Simulation summary

Task: estimate the r²SCAN+rVV10 result for the band of the O-H stretch of OH bonded to Ga and In (one mode per cell) at the reacting site after the step O-SiH2(NHtBu)* + H2O → O-SiH2(OH)* + tBuNH2 (earlier: SiH2(NHtBu)2 binds at O-H and loses NHtBu as tBuNH2) on a-InGaZnO4 (6.9 OH/nm²) (1.2 nm² cell) (remark: one small patch, and a learned potential made the glass; the product may have lower forms).
Answer: mean length of the stretching bonds 0.965 Å and Cartesian force constant between the bond's two atoms (along the bond) 48.1 eV/Å²

Q: What does GGA-PBEsol give for the band of the Si-O stretch of O bonded to Al and Si (mixed with the Al-O stretch of O bonded to Al and Si; one mode per cell) at the reacting site before the step Al-O-H* + Hf(NMe2)4 → Al-O-Hf(NMe2)3* + HNMe2 (earlier: AlMe3 monomer binds at O-H and loses Me as CH4, then H2O replaces the grafted group's Me with OH, releasing CH4 (twice)) on hydroxylated α-cristobalite SiO2(101) (single silanols, 4.9 OH/nm²) (1.6 nm² cell)?
A: The mean length of the stretching bonds is 1.596 Å.